| crystal | symmetry | system | functional | substitutional energy [eV] |
|---|---|---|---|---|
| ordered inverse spinel Zn2TiO4 | - | Ga_Zn defect (4-fold site), 1/8 substitution | MACE-MPA-0 (machine-learned potential) | -0.29 |
| Ga4Al2N5P | P3m1 | Sn substituting for Al (next to 4 N), 1 in 8 | r2SCAN meta-GGA | 4.76 |